Formula & Symmetry & Case & Theory & Remark & Surface energy [J/m2] & experimental value \\
\hline
LiNaO4 & P2/m, #10 & (110)-oriented surface, 7.6-Å-thick slab & MACE-MPA-0 (machine-learned potential) & - & 0.18 & - \\
Mn2P2Sr & P-3m1, #164 & (11-20)-oriented surface, 3.8-Å-thick slab & MACE-MPA-0 (machine-learned potential) & - & 1.03 & - \\
MnZn & Pm-3m, #221 & (110)-oriented surface, 10.4-Å-thick slab & SevenNet-0 (machine-learned potential) & - & 1.14 & - \\
Bi2NbVO8 & I-4m2 & (100) surface, 3.7 Å film & LDA+U & doubtful: it includes the strain energy of another functional's geometry & 0.57 & - \\
rock-salt calcium oxide & - & (001)-oriented surface, 14.2-Å-thick slab & vdW-DF & doubtful: it includes the strain energy of another functional's geometry & 0.76 & CaO (Fm-3m): mean surface energy 1.31 J/m² (296 K, total surface energy, heat of solution) \\
ZnO & F-43m & (110) surface, 6.5 Å film & MACE-MPA-0+D3(BJ) (machine-learned potential) & - & 1.24 & - \\
Mo2Ta3 & Fmmm, #69 & (010)-oriented surface, 4.6-Å-thick slab & PBEsol & - & 2.81 & - \\
platinum (Pt) & Fm-3m, #225 & (001)-oriented surface, 11.9-Å-thick slab & PBE & - & 1.88 & Pt (Fm-3m): mean surface energy 2.28 J/m² (polycrystal) \\
CoGePtSi & Pmn21, #31 & (100)-oriented surface, 3.5-Å-thick slab & PBE & doubtful: it includes the strain energy of another functional's geometry & 1.25 & - \\
B20 CoSi & P213 & (001) surface, 4.4 Å film & LDA & - & 2.32 & - \\
CGeSi2 & P63mc, #186 & (10-10)-oriented surface, 5.9-Å-thick slab & PBE+D3(BJ) & doubtful: it includes the strain energy of another functional's geometry & 0.99 & - \\
BeHgTe3Zn & Cm, #8 & (010)-oriented surface, 6.4-Å-thick slab & PET-OMAD-S (machine-learned potential) & - & 0.30 & - \\
CoNiW2 & Pmmm, #47 & (110)-oriented surface, 4.3-Å-thick slab & PBE & - & 2.46 & - \\
GeSiZr2 & P21/m, #11 & (010)-oriented surface, 7.7-Å-thick slab & PBEsol & doubtful: it includes the strain energy of another functional's geometry & 1.87 & - \\
SnSiO4 & P-421m & (100) surface, 8.9 Å film & r2SCAN+D3(BJ)-ATM & doubtful: it includes the strain energy of another functional's geometry & 1.32 & - \\
Mo2W5 & C2/m, #12 & (001)-oriented surface, 15.8-Å-thick slab & optB88-vdW & doubtful: it includes the strain energy of another functional's geometry & 3.59 & - \\
As6GaIn5 & Cm, #8 & (010)-oriented surface, 6.5-Å-thick slab & PBE & - & 0.50 & - \\
B2 ScRu & Pm-3m & (110) surface, 18.2 Å film & PBE & - & 1.85 & - \\
orthorhombic NiSiTi & Pnma, #62 & (100)-oriented surface, 12.3-Å-thick slab & PBE & - & 2.66 & - \\
NiPd & Pmmn, #59 & (100)-oriented surface, 5.4-Å-thick slab & PBE & - & 1.79 & - \\
B2 MnV & - & (110)-oriented surface, 4.0-Å-thick slab & LDA & doubtful & 3.40 & - \\
CdHgTe3Zn & Imm2, #44 & (010)-oriented surface, 9.0-Å-thick slab & WC & doubtful: it includes the strain energy of another functional's geometry & 0.27 & - \\
Mn3Sn & P63/mmc, #194 & (0001)-oriented surface, 4.2-Å-thick slab & r2SCAN & doubtful: it includes the strain energy of another functional's geometry & 0.80 & - \\
FeB-type titanium monosilicide & - & (100)-oriented surface, 9.8-Å-thick slab & PBEsol & doubtful: it includes the strain energy of another functional's geometry & 2.54 & - \\